Calculated properties

Formula; System; Functional; Remark; Zn 2p core-level binding energy shift relative to the Zn average in the defect-free film [eV]
amorphous InGaZnO4 of low density (5.53 g/cm³); "Zn atom (with a share of the trapped electrons; neighbours O at 1.95 Å; H at 1.67 Å; nearest metal In at 2.56 Å; 1.22 Å from the defect) at an O vacancy holding one H (charge -1; as H on metal; the missing O was bonded to 1 In and 2 Zn; nearest metals Zn at 1.2 Å, In at 1.9 Å, Zn at 2.1 Å, Ga at 3.1 Å and Zn at 3.7 Å)"; r2SCAN ΔSCF; "not checked against measurements; a learned potential made the glass; metals trap two of the electrons, and in HSE06 such forms are almost never as stable as charge +1; includes a lasting rearrangement of the glass; without the cell's charged background, about 0.2 eV higher per unit of positive charge"; 0.66